| Formula | Symmetry | Case | Functional | Remark | Result |
|---|---|---|---|---|---|
| AlF4Na | #63 | (110)-oriented surface, 7.1 Å thin film | GGA-PBEsol | - | calculated minimum direct band gap 6.308 eV |
| LaYPd2 | P4/mmm | Ni substituting for Pd, 1 in 16 | r2SCAN+rVV10 | - | energy of substitution 1.22 eV |
| GaNiPu | #157 | Pu-site Ca, substitution level 1/9 | MACE-MPA-0 (machine-learned potential) | not the ground state | energy of substitution 0.34 eV |
| Y3Ag2Al7 | C2/m | Ga substituting for Al (6-fold site), 1 in 21 | GGA-PBEsol | - | DOS within ~0.4 eV of E_F 0.370 states/eV per atom |
| Ge2SiN4 | R3m | B substituting for Si (4-fold site), 1 in 4 | mBJ | - | calculated largest energy gap near the Fermi level 3.410 eV; calculated electronic gap between occupied and empty levels 0.000 eV |
| AlGa2N3 | #9 | N-site C (site 2 of 3), substitution level 1/24 | r²SCAN | - | energy of substitution 4.10 eV |
| Hf2Se6Ti | - | Ti-site Sb in a sheet, substitution level 1/4 | r2SCAN+D3(BJ) | - | calculated largest energy gap near the Fermi level 0.683 eV; calculated electronic gap between occupied and empty levels 0.000 eV |
| YAlC | Cmcm | (110) surface, 9.7 Å film | r2SCAN+SOC | - | work function 3.17 eV |
| AuCu2Pd2 | - | (001)-oriented film, thickness ≈ 9 Å, indexed as {110} in the underlying tetragonal cell, Pt substituted for the outermost Pd | HSEsol | - | DOS within ~0.2 eV of E_F 0.286 states/eV per atom |
| Sr2Au4AgZn3 | C222 | Ni substituting for Zn (5-fold site), 1 in 9 | DFT-LDA | - | DOS within ~0.4 eV of E_F 0.407 states/eV per atom |
| Li2Sb | #190 | Sb-site Ga (11-fold site), substitution level 1/12 | GGA-PBEsol | doubtful | energy of substitution 1.78 eV |
| NiPV | #189 | neutral Ni vacancy defect, 27 atoms/cell | r²SCAN | - | mean outward displacement of first-shell atoms from the defect site -0.037 Å; maximum host-atom displacement 0.094 Å |
| ZrRh6Ge4 | P-6m2 | neutral C interstitial, 33-atom cell, from the pure elements | HSE | doubtful: it includes the strain energy of another functional's geometry | E_form 1.92 eV |
| ScSe | #187 | - | GGA-PBEsol | - | DOS within ~0.2 eV of E_F 1.361 states/eV per atom; ⟨v_F⟩ 2.311 10⁵ m/s |
| HfZrS3Se | C2/m | sheet, 1 layer | HSE06+D3 | - | IP 6.65 eV |
| Al5Mo | #182 | Al-site In (site 2 of 3), substitution level 1/30 | GGA-PBEsol | - | DOS within ~0.4 eV of E_F 0.201 states/eV per atom |
| CuLaO3 | #40 | (010)-oriented surface, 6.3 Å thin film | GGA-PBEsol | - | γ_surf 0.98 J/m2 |
| Nb3Zn | #223 | neutral Zn-on-Nb antisite, 32 atoms/cell | GGA-PBEsol | - | DOS within ~0.4 eV of E_F 1.105 states/eV per atom |
| CsNbTe4Tl2 | #121 | - | HISS | - | calculated minimum direct band gap 2.498 eV |
| CdPb2SnTe4 | #99 | Te-site Bi (next to 1 Cd, 1 Pb and 4 Sn), substitution level 1/16 | r²SCAN | - | a-axis lattice constant 4.534 Å; unit cell dimension c 12.71 Å; average distance from the dopant site to its 6 nearest neighbors 3.187 Å; relative variation of the volume per atom 0.082 % |
| Pb2Sn2SeSTe2 | Pmm2 | - | DFT-LDA | doubtful: it includes the strain energy of another functional's geometry | energy of mixing ΔE_mix (reference states: PbSnSeTe and PbSnSTe, both in space group Pmm2) 7.575 meV atom⁻¹ |
| FeGa2Y8 | #12 | (110)-oriented surface, 14.3 Å thin film | HSE | - | work function 3.11 eV |
| Al5Ga3N4P4 | P1 | - | HSE | - | average volume per atom 15.0 Å^3/atom |
| TaW3 | #123 | W-site Ti (next to 8 W), substitution level 1/24 | MACE-MPA-0 (machine-learned potential) | - | energy of substitution -0.02 eV |
| Pb3STe3Zn | #38 | - | GGA-PBEsol | - | direction-averaged hole mass m_h (harmonic mean) 0.256 m0; G_VRH 17.24 GPa; Young's modulus E in the Hill approximation 44.64 GPa; Hill-averaged Poisson ratio 0.295; polycrystalline longitudinal elastic wave velocity v_l 2.828 km/s; polycrystalline transverse sound velocity 1.526 km/s |
| Cu2Si2Y | #139 | (100)-oriented surface, 3.9 Å thin film | r²SCAN | - | DOS within ~0.2 eV of E_F 0.333 states/eV per atom |
| RuC4O4 | Ibam | B substituting for C (site 1 of 2), 1 in 16 | PBE0 | - | calculated electronic gap between occupied and empty levels 0.000 eV |
| InGa4As4Sb | Imm2 | - | r²SCAN | - | direction-averaged hole mass m_h (harmonic mean) 0.066 m0 |
| HgS4SeZn4 | #44 | (010)-oriented surface, 7.8 Å thin film | PET-OMat-S (machine-learned potential) | - | γ_surf 0.31 J/m2 |
| Ga2STe | #8 | neutral Te-on-S antisite (site 3 of 3), 36 atoms/cell | r2SCAN+D3(BJ) | - | mean outward displacement of first-shell atoms from the defect site 0.110 Å; maximum host-atom displacement 0.173 Å |
| CuGaNSr | #129 | (100)-oriented surface, 7.5 Å thin film | GGA-PBEsol | - | work function 2.82 eV |
| NiPd2Te2 | #72 | (010)-oriented surface, 5.6 Å thin film | r²SCAN | - | calculated band-gap energy 0.00 eV |